We ran HSE06 on r2SCAN geometries on an O atom (bonded to 1 Ga and 3 Zn at 1.91 to 2.27 Å) in InGaZnO₄ in a low-density amorphous state at 5.53 g/cm³ (undefected host, quenched structure no. 8) (remark: such values missed their lab check; a learned potential made the glass; the sign means little, as η is near 1) and found that its ¹⁷O NMR quadrupolar coupling parameter C_Q is 2.91 MHz.
We ran transition-state theory with Eckart tunneling on PW6B95-D3(BJ)//ωB97X-D3(BJ) on the gas-phase reaction of Co(CO)₂(NO) with SiH₂Cl₂ giving the oxidative-addition product CoH(SiHCl₂)(CO)₂(NO) (remark: the same calculation in ωB97M-V missed its lab check on rates; in ωB97M-V at 300 °C it's limited by the product's own Gibbs energy, so only an upper bound; spin-contaminated; part of the path wasn't followed, so the barrier may be higher; overstated, as the saddle lies below the reactants; may be far slower at low pressure; the bond is only partly broken in the product) and found that its log10 k_HPL at 100 °C (k in cm³/molecule/s) is -10.1, its log10 k_HPL at 200 °C (k in cm³/molecule/s) is -11.2, its log10 k_HPL at 300 °C (k in cm³/molecule/s) is -11.9 and its log10 k_HPL at 400 °C (k in cm³/molecule/s) is -12.4.
When the band of the antisymmetric deformation of SiH3 bonded to Ge (4 modes per cell) at the reacting site after the step Si2H6(g) → SiH3* + SiH3* (at neighbouring atoms of two dimers in one row (bare Ge and bare Ge)) on otherwise H-covered Si(001)-2×1 (2.4 nm² cell) is calculated with DFT (PBEsol) (remark: the product may have lower forms), the harmonic band position averaged over modes with intensities as weights is 882 cm-1.
We ran HISS on a Si monovacancy near the interface between Si₃N₄ and Si(001) (1.1 Å into the Si from interface 2, at a site bonded to 2 N + 2 Si) (remark: one site in one model; includes a wider rearrangement of the stack; the same calculation in HSE06 missed its lab check) and found that its thermodynamic transition level ε(+2/-1) relative to the Si valence band maximum is 0.84 eV and its thermodynamic transition level ε(-1/-2) relative to the Si valence band maximum is 1.21 eV.
When the carbon-fluorine pair (Cᵢ–Fᵢ) in 4H-carborundum (4H polytype, charge -2, spin 1/2, about Cs symmetry, nucleus: C with 1 C at 1.45 Å and 3 Si at 1.80 to 1.93 Å, part of the defect and with the most spin, mean of 2 alike) is calculated with r2SCAN on HSE06 geometries (remark: in a test radical the isotropic part was over 25% off the all-electron value), the isotropic ¹³C hyperfine coupling constant is 42.2 MHz and the dipolar ¹³C hyperfine coupling constant T (A∥ = a_iso + 2T) is 29.0 MHz.
We ran rev-vdW-DF2//r2SCAN+rVV10 on the reaction SiMe2(NMe2)2 → C6H17N2Si* + H* (by C-H scission; SiMe2(NMe2)2 = bis(dimethylamino)dimethylsilane) on Mo(110) (clean surface) (1.12 nm² supercell) (remark: r2SCAN+rVV10 missed its lab check on barriers) and found that its ΔE‡ relative to the separated reactants is -1.28 eV.
We ran r2SCAN meta-GGA on the carbon-carbon pair (C_O–C_O) in sapphire (aluminum(III) oxide) (charge -2, C1 symmetry, further mode above the host's phonon bands: the only one, largest on an O with 3 Al as neighbours) and found that its harmonic wavenumber is 920 cm-1.
We ran ωB97M-V//ωB97X-D3(BJ) on the gas-phase dissociation Ta(iPr)Cl4⁻ → Ta(iPr)Cl3⁻ + Cl (remark: not checked against measurements) and found that its D(0 K) is 4.61 eV.